First-principles data

Crystal & Symmetry & Case & Method & Energy of formation [eV/atom] \\
\hline
Rb$_{2}$S$_{2}$ & P-62m & - & r2SCAN+rVV10 & -1.1 \\
As$_{2}$GeSe$_{4}$ & R-3m & - & HSE06+D3 & -0.1 \\
Be$_{8}$Cd$_{15}$O$_{24}$Ru & P1 & - & r2SCANh & -1.7 \\
COs$_{2}$SiY & Cmcm & - & r2SCAN+rVV10 & -0.6 \\
ClHg$_{2}$Sb$_{3}$ & C2/c & - & vdW-DF3-opt2 & -0.2 \\
Co$_{2}$Ir & Cmcm & without spin polarization & r2SCAN+rVV10 & 0.3 \\
BiSn$_{2}$Sr$_{5}$ & I4/mcm & - & r2SCAN+rVV10 & -0.9 \\
ScRh3Ge2 & P63/mmc & - & DFT-r2SCAN & -0.8 \\
BiSb$_{2}$Te$_{3}$ & P-3m1 & - & DFT-r2SCAN & -0.1 \\
Tl2VO3 & Cmc21 & - & r2SCAN+U & -1.6 \\
As$_{4}$BaMn$_{4}$Na & P4/mmm & - & DFT-r2SCAN & -0.8 \\
Th3Al4 & Immm & - & r2SCAN+rVV10 & -0.4 \\